Simulation summary

| crystal | symmetry | case | theory | calculated band gap [eV] |
|---|---|---|---|---|
| MnFe3PdNi | Pm, #6 | - | LDA | 0.00 |
| CsRb2ReO4 | I-4, #82 | - | r2SCAN | 2.39 |
| MgTeMoO6 | P21212 | - | rev-vdW-DF2 | 2.95 |
| YScAu2Si2 | P3m1, #156 | - | r2SCAN | 0.00 |
| Ru2Al3 | I4/mmm | at 5 GPa | HSE06 | 0.00 |
| Ti3Pt12Cu | P4/mmm, #123 | - | HSE06 | 0.00 |
| Pu3Sn | P4mm, #99 | - | PBEsol+SOC | 0.00 |
| CsRbBr2I4 | R-3m, #166 | - | r2SCAN | 1.79 |